{"formula": "MoPt2-type Pt2V", "case": "(100) face, 9.6 Å slab", "xc": "PET-OMat-S (machine-learned potential)", "surface energy [J/m2]": 2.27}
{"formula": "lead(II) chromate (PbCrO4)", "sg": "P21/c, no. 14", "case": "(001) face, 6.9 Å slab", "xc": "PBEsol", "remark": "doubtful", "surface energy [J/m2]": 0.21}
{"formula": "AgAl5", "sg": "C2/m", "case": "(100) surface, 14.0 Å film", "xc": "WC", "remark": "doubtful: it includes the strain energy of another functional's geometry", "surface energy [J/m2]": 0.98}
{"formula": "CaPd2Si2 (calcium palladium silicide)", "sg": "I4/mmm, no. 139", "case": "(100) face, 4.2 Å slab", "xc": "LDA", "surface energy [J/m2]": 1.53}
{"formula": "Li2PdGa", "sg": "F-43m", "case": "(110) surface, 6.4 Å film", "xc": "PBE", "surface energy [J/m2]": 0.99}
{"formula": "iron hemiboride (Fe2B)", "sg": "I4/mcm, no. 140", "case": "(101) face, 8.0 Å slab", "xc": "PBEsol", "surface energy [J/m2]": 3.13}
{"formula": "Pb2SnS2Se", "sg": "Cm", "case": "(010) surface, 4.3 Å film", "xc": "PBE", "surface energy [J/m2]": 0.14}
{"formula": "OsSb2", "sg": "Pnnm", "case": "(100) surface, 11.9 Å film", "xc": "PBEsol", "surface energy [J/m2]": 2.08}
{"formula": "Si3CGe2", "sg": "P3m1, no. 156", "case": "(11-20) face, 3.6 Å slab", "xc": "LDA", "surface energy [J/m2]": 0.67}
{"formula": "rock-salt TiN", "sg": "Fm-3m", "case": "(001) surface, 14.9 Å film", "xc": "PBEsol", "remark": "doubtful: it includes the strain energy of another functional's geometry", "surface energy [J/m2]": 1.59}
{"formula": "ZrCuSi2 (zirconium copper silicide)", "sg": "P4/nmm, no. 129", "case": "(100) face, 7.4 Å slab", "xc": "WC", "remark": "doubtful: it includes the strain energy of another functional's geometry", "surface energy [J/m2]": 2.23}
{"formula": "ordered Cs0.5Rb0.5O", "sg": "Imm2, no. 44", "case": "(100) face, 6.3 Å slab", "xc": "PBE", "remark": "doubtful: it includes the strain energy of another functional's geometry", "surface energy [J/m2]": 0.36}
{"formula": "Mg4ZnO5", "sg": "C2/m", "case": "(100) surface, 17.2 Å film", "xc": "rigid-ion Morse (force field)", "surface energy [J/m2]": 2.87}
{"formula": "ordered Sn0.5Ge0.5O2", "sg": "P-421m, no. 113", "case": "(001) face, 18.3 Å slab", "xc": "MACE-MPA-0 (machine-learned potential)", "surface energy [J/m2]": 2.08}
{"formula": "VTi2CN2", "sg": "Immm, no. 71", "case": "(010) face, 6.2 Å slab", "xc": "PET-OMat-S (machine-learned potential)", "surface energy [J/m2]": 1.15}
{"formula": "GaPN2O", "sg": "Cm, no. 8", "case": "(010) face, 17.6 Å slab", "xc": "MACE-MPA-0 (machine-learned potential)", "surface energy [J/m2]": 1.61}
{"formula": "orthorhombic strontium zirconium oxide", "sg": "Pnma, no. 62", "case": "(001) face, 11.5 Å slab", "xc": "PBEsol", "surface energy [J/m2]": 1.21}
{"formula": "Co2CdSi", "sg": "P4/mmm", "case": "(110) surface, 7.9 Å film", "xc": "PBE", "surface energy [J/m2]": 1.54}
{"formula": "LaIrNiAs2 (lanthanum iridium nickel arsenide)", "sg": "P4/nmm, no. 129", "case": "(100) face, 8.7 Å slab", "xc": "r2SCAN", "remark": "doubtful: it includes the strain energy of another functional's geometry", "surface energy [J/m2]": 1.05}
{"formula": "θ-aluminium oxide", "case": "(001) face, 21.9 Å slab", "xc": "LDA", "remark": "doubtful: it includes the strain energy of another functional's geometry", "surface energy [J/m2]": 2.18, "experiment": "Al2O3 (phase not stated): mean surface energy = 0.905 J/m² (face)"}
{"formula": "InGaS3 (indium gallium sulfide)", "sg": "C2/m, no. 12", "case": "(001) face, 14.0 Å slab", "xc": "r2SCAN+rVV10", "remark": "doubtful: it includes the strain energy of another functional's geometry", "surface energy [J/m2]": 0.91}
{"formula": "Sc2PtZn", "sg": "Fm-3m", "case": "(110) surface, 6.9 Å film", "xc": "LDA", "remark": "doubtful: it includes the strain energy of another functional's geometry", "surface energy [J/m2]": 1.49}
{"formula": "Na2CdSnSe4", "sg": "C2/m", "case": "(010) surface, 4.0 Å film", "xc": "PBEsol", "surface energy [J/m2]": 0.20}
{"formula": "PtCuAl4 intermetallic", "sg": "Cmme, no. 67", "case": "(110) face, 8.9 Å slab", "xc": "PET-MAD-S 1.6 (machine-learned potential)", "surface energy [J/m2]": 1.33}